DFT results

* (methylamino)silane at 250 °C: B3LYP-D3(BJ) saddle energies with OrbMol vibrations in transition-state theory and a hole-coating simulation log10 of the exposure required for full coverage of the hole, in Pa·s 5.23
* dimethylmethoxysilane at 235 °C: B3LYP-D3(BJ) saddle energies with OrbMol vibrations in transition-state theory and a hole-coating simulation log10 of the exposure required for full coverage of the hole, in Pa·s 10.6, log10 of the fractional coverage of the slower surface -2.83
* GeHMe2(N1CCC1), 110 °C: B3LYP-D3(BJ) saddle energies with OrbMol vibrations in transition-state theory and a hole-coating simulation log10 of the exposure required for full coverage of the hole, in Pa·s 2.45
* SiHMe(N1CCC1)2, 150 °C: B3LYP-D3(BJ) saddle energies with OrbMol vibrations in transition-state theory and a hole-coating simulation log10 of the exposure required for full coverage of the hole, in Pa·s 3.12, log10 of the fractional coverage of the slower surface -9.34
* dimethylamidogermanium(IV) trichloride at a temperature of 400 °C: B3LYP-D3(BJ) saddle energies with OrbMol vibrations in transition-state theory and a hole-coating simulation log10 of the exposure required for full coverage of the hole, in Pa·s 4.16, log10 of the fractional coverage of the slower surface -0.05
* B(OMe)2(N1CC1), 450 °C: B3LYP-D3(BJ) saddle energies with OrbMol vibrations in transition-state theory and a hole-coating simulation log10 of the exposure required for full coverage of the hole, in Pa·s 4.82, log10 of the fractional coverage of the slower surface -2.46
* B(OMe)(NMe2)2, 400 °C: B3LYP-D3(BJ) saddle energies with OrbMol vibrations in transition-state theory and a hole-coating simulation log10 of the exposure required for full coverage of the hole, in Pa·s 5.10, log10 of the fractional coverage of the slower surface -3.50
* SnEt2(NMe2)2, 200 °C: B3LYP-D3(BJ) saddle energies with OrbMol vibrations in transition-state theory and a hole-coating simulation log10 of the exposure required for full coverage of the hole, in Pa·s 1.52